Simulation summary

DFT (r2SCAN) gives the 197Au Mössbauer spectrum of ZrAuAl2 (Cmcm) a QS(Au) of 2.42 mm/s, an Au-site V_zz of 20.9 ×10²¹ V/m² and an asymmetry parameter η of the Au EFG tensor of 0.76.

DFT (r2SCAN) predicts that LaIr₄In (F-43m) has an Ir-site V_zz of -19.7 ×10²¹ V/m², an asymmetry parameter η of the Ir EFG tensor of 0.00, an Ir NQCC (absolute value) of 389 MHz and a frequency of the uppermost Ir NQR line of 195 MHz.

GW (G0W0@r2SCAN) predicts that AgGa2AsSe2 (I-4m2) has a calculated minimum vertical gap between the valence and conduction bands of 0.99 eV, a calculated band gap with SOC of 0.92 eV and a calculated direct band gap with SOC of 0.92 eV.

DFT (r2SCAN) predicts that Y₂ScIr₂ (P4/mbm) has an Ir-site V_zz of -16.3 ×10²¹ V/m², an asymmetry parameter η of the Ir EFG tensor of 0.19, an Ir NQCC (absolute value) of 322 MHz and a frequency of the uppermost Ir NQR line of 162 MHz.